SrMgPd2Hg (I-4m2), on the lattice of SrMgPd2Zn by GGA-PBEsol => elastic constant C$_{33}$ 155.6 GPa, elastic constant C$_{44}$ 22.19 GPa, ν$_{H}$ 0.401, v$_{L}$ (polycrystal) 3.816 km/s, polycrystalline transverse sound velocity 1.552 km/s, θ$_{D}$ from the mean sound velocity 191.8 K